(102) tetragonal iron monoaluminide surface (P4/mmm) | r2SCAN | E_surf 2.11 J/m²
orthorhombic CuAsSe2 (Pnma) | r²SCAN+rVV10 | volume per atom 21.8 Å³/atom
rhombohedral BeAlAsTe (R3m) | r2SCAN | volume per atom 22.9 Å³/atom
Ca2LaN2 (P-3m1) | vdW-DF-cx | volume per atom 21.6 Å³/atom
tetragonal Y15Bi4Mg5AsSe15 (P4/mmm) | r²SCAN+rVV10 | E_f -1.60 eV/atom
monoclinic LaAgTe2 (P21/c) | HSE06 | calculated E_gap 1.37 eV
cubic Ra8Sn3Bi (Pm-3m) | r2SCAN | shear modulus 9 GPa | tensile modulus 24 GPa
tetragonal FeRh2O4 (I41/amd), double counting: following, bands: pbesol, kelvin: 600, wavelength: 633 | PBEsol+DMFT at 600 K with no U on the anions, paramagnetic, at long wavelengths | n(ω→0) from DMFT 3.00
(3-1-21) willemite-type zinc germanate surface | r2SCAN | E_surf 1.12 J/m²
HgGeF6 (P-1) | r2SCAN | bulk modulus K 56 GPa
monoclinic Ni4(AsO4)(PO4)F2 (P21/c) | r²SCAN+U | mass density 4.73 g/cm³
tetragonal CsFeO2 (I-42d) | r²SCAN+U | energy by which FM order is favored over the best competing order -344 meV per magnetic atom
tetragonal Ti2Nb2Te (P4/nmm) | r²SCAN+rVV10 | mass density 6.87 g/cm³ | energy above the convex hull of competing phases 80 meV/atom | energy of cohesion 5.46 eV/atom | density of states at the Fermi level 0.94 per eV per atom
cubic In7AlAs8 (F-43m) | r²SCAN+rVV10 | magnetic moment 0.00 μB per atom
trigonal Li6SbTe2 (P-3m1) | r²SCAN+D4 | bulk modulus K 27 GPa
(110) orthorhombic FeNiPt surface (Imm2) | r2SCAN | E_surf 1.93 J/m²